Calculated properties

When the (001) surface of CaGa4 (C2/m) (ending in half a plane of Ca over Ga) is calculated with DFT-r2SCAN, the vertical relaxation of surface calcium (negative towards the centre of the slab) is -0.32 Å.